Simulation summary

When solid Ru(C11H17)(C7H5F6) (C11H17 has SMILES CCc1c(C)c(C)[c-](C)c1C, C7H5F6 has SMILES C=C(C=C([CH2-])C(F)(F)F)C(F)(F)F) (molecular crystal, space group P21, 2 formula units per primitive cell) is calculated with r2SCAN+rVV10//rev-vdW-DF2 (remark: the same calculation in rev-vdW-DF2 missed its lab check on differences between like compounds), the static sublimation energy without vibrational contributions is 124.4 kJ mol⁻¹ and the estimated sublimation enthalpy ΔH_sub at 298 K (static ΔE_sub − 2RT) is 119.4 kJ mol⁻¹. We ran rev-vdW-DF2 on Mn(CO)4(NO) in the solid state (molecular crystal, space group C2/c, 2 formula units per primitive cell) (remark: this method missed its lab check on differences between like compounds; the crystal's bond lengths may be wrong, to judge by measurements; this functional's sublimation energies depend on the pseudopotentials) and found that its static sublimation energy without vibrational contributions is 55.8 kJ mol⁻¹, its ΔH_sub(298 K) is 51.0 kJ mol⁻¹, its rigid-molecule static sublimation energy (in-crystal molecular geometry) is 56.1 kJ mol⁻¹ and its negative of the intramolecular strain energy in the crystal is -0.3 kJ mol⁻¹. When the sublimation Ga2(C5H9O2)2(Et)4(s) → Ga2(C5H9O2)2(Et)4(g) (C5H9O2 has SMILES [O-]CC1CCCO1) (molecular crystal, space group P21/c, 4 formula units per primitive cell, hypothetical packing copied from the Al analogue) is calculated with PBE0-D4//rev-vdW-DF2 (remark: the same calculation in rev-vdW-DF2 missed its lab check on differences between like compounds), the static sublimation energy without vibrational contributions is 120.1 kJ mol⁻¹, the estimated sublimation enthalpy ΔH_sub at 298 K (static ΔE_sub − 2RT) is 115.1 kJ mol⁻¹ and the D4 term of the sublimation energy excluding zero-point and thermal effects is 133.8 kJ mol⁻¹. When the sublimation 1/2 In2(mmp)2(Me)4(s) → InC7H17O2(g) (molecular crystal, space group P21/c, 2 formula units per primitive cell) is calculated with rev-vdW-DF2 (remark: this method missed its lab check on differences between like compounds; this functional's sublimation energies depend on the pseudopotentials), the static sublimation energy without vibrational contributions is 142.9 kJ mol⁻¹ and the estimated sublimation enthalpy ΔH_sub at 298 K (static ΔE_sub − 2RT) is 138.0 kJ mol⁻¹. We ran PBE0-D4//rev-vdW-DF2 on solid W(C2H4)2(CO)4 (molecular crystal, space group Aea2, 2 formula units per primitive cell) (remark: the same calculation in rev-vdW-DF2 missed its lab check on differences between like compounds) and found that its static sublimation energy without vibrational contributions is 74.6 kJ mol⁻¹, its ΔH_sub(298 K) is 69.0 kJ mol⁻¹ and its D4 term of the sublimation energy excluding zero-point and thermal effects is 80.3 kJ mol⁻¹. We ran PBE0-D4//rev-vdW-DF2 on solid Ru(C16H36Si4)(CO)3 (C16H36Si4 has SMILES C[Si](C)(C)C1=C([Si](C)(C)C)C([Si](C)(C)C)=C1[Si](C)(C)C) (molecular crystal, space group P21/c, 4 formula units per primitive cell) (remark: the same calculation in rev-vdW-DF2 missed its lab check on differences between like compounds) and found that its static sublimation energy without vibrational contributions is 110.5 kJ mol⁻¹, its estimated sublimation enthalpy ΔH_sub at 298 K (static ΔE_sub − 2RT) is 105.5 kJ mol⁻¹ and its D4 term of the sublimation energy excluding zero-point and thermal effects is 134.7 kJ mol⁻¹. We ran r2SCAN-D4//rev-vdW-DF2 on solid Zr(C6H8B)(C7H7) (C6H8B has SMILES CB1C=C[CH-]C=C1, C7H7 has SMILES C1=CC=C[CH-]C=C1) (molecular crystal, space group Pbca, 8 formula units per primitive cell) (remark: the same calculation in rev-vdW-DF2 missed its lab check on differences between like compounds) and found that its static sublimation energy without vibrational contributions is 102.0 kJ mol⁻¹, its estimated sublimation enthalpy ΔH_sub at 298 K (static ΔE_sub − 2RT) is 97.0 kJ mol⁻¹ and its D4 term of the sublimation energy excluding zero-point and thermal effects is 59.7 kJ mol⁻¹. We ran rev-vdW-DF2 on the sublimation Cu2(C10H21N2)2(s) → Cu2(C10H21N2)2(g) (C10H21N2 has SMILES CCC(C)N=C(C)[N-]C(C)CC) (molecular crystal, space group C2/c, 2 formula units per primitive cell, an ordered model of a disordered crystal) (remark: this method missed its lab check on differences between like compounds; the crystal's structure is less sure, from a coarse mesh; this functional's sublimation energies depend on the pseudopotentials) and found that its static sublimation energy without vibrational contributions is 137.6 kJ mol⁻¹, its ΔH_sub(298 K) is 136.9 kJ mol⁻¹, its rigid-molecule static sublimation energy (in-crystal molecular geometry) is 151.9 kJ mol⁻¹ and its negative of the intramolecular strain energy in the crystal is -14.4 kJ mol⁻¹. We ran PBE0-D4//rev-vdW-DF2 on solid Zn(C9H16NO2)2 (C9H16NO2 has SMILES CCOC([O-])=CC(C)=NC(C)C) (molecular crystal, space group P21/c, 4 formula units per primitive cell) (remark: the same calculation in rev-vdW-DF2 missed its lab check on differences between like compounds) and found that its static sublimation energy without vibrational contributions is 122.2 kJ mol⁻¹, its estimated sublimation enthalpy ΔH_sub at 298 K (static ΔE_sub − 2RT) is 117.2 kJ mol⁻¹ and its D4 term of the sublimation energy excluding zero-point and thermal effects is 134.2 kJ mol⁻¹. When solid Zn(C8H14NO)2 (C8H14NO has SMILES CCCN=C(C)C=C(C)[O-]) (molecular crystal, space group C2, 2 formula units per primitive cell) is calculated with rev-vdW-DF2 (remark: this method missed its lab check on differences between like compounds; this functional's sublimation energies depend on the pseudopotentials), the static sublimation energy without vibrational contributions is 146.5 kJ mol⁻¹, the estimated sublimation enthalpy ΔH_sub at 298 K (static ΔE_sub − 2RT) is 141.5 kJ mol⁻¹, the rigid-molecule static sublimation energy (in-crystal molecular geometry) is 154.0 kJ mol⁻¹ and the negative of the intramolecular strain energy in the crystal is -7.6 kJ mol⁻¹. We ran PBE0-D4//rev-vdW-DF2 on solid Ti(C11H13N3)(NMe2)2 (C11H13N3 has SMILES CN(Cc1ccc[n-]1)Cc1ccc[n-]1) (molecular crystal, space group P212121, 4 formula units per primitive cell) (remark: the same calculation in rev-vdW-DF2 missed its lab check on differences between like compounds) and found that its static sublimation energy without vibrational contributions is 109.3 kJ mol⁻¹, its estimated sublimation enthalpy ΔH_sub at 298 K (static ΔE_sub − 2RT) is 104.4 kJ mol⁻¹ and its D4 term of the sublimation energy excluding zero-point and thermal effects is 112.4 kJ mol⁻¹. We ran r2SCAN+rVV10//rev-vdW-DF2 on solid Al(C10H18N3)H2 (C10H18N3 has SMILES CN(C)Cc1ccc(CN(C)C)[n-]1) (molecular crystal, space group P21/c, 4 formula units per primitive cell) (remark: the same calculation in rev-vdW-DF2 missed its lab check on differences between like compounds) and found that its static sublimation energy without vibrational contributions is 104.6 kJ mol⁻¹ and its estimated sublimation enthalpy ΔH_sub at 298 K (static ΔE_sub − 2RT) is 99.7 kJ mol⁻¹.